Computed values

With rev-vdW-DF2, we obtain for the band of the scissor of CH2 bonded to two C (one mode per cell) at the reacting site before the step O-Ru(EtCp)* + N2H4 → O-Ru(NHNH2)* + EtCpH (earlier: Ru(EtCp)(dmpd) binds at O-H and loses dmpd as Hdmpd; dmpd = 2,4-dimethylpentadienyl) on α-cristobalite SiO$_2$(101) with a single-silanol density of 4.9 nm⁻² (1.6 nm² cell) (remark: not checked against measurements) an infrared intensity per cell for polarization perpendicular to the surface of 1.9 km/mol.